With r2SCAN, we obtain for Y<sub>2</sub>MgCu<sub>2</sub> [Cmmm] a DOS at the Fermi level of 0.72 per eV per atom.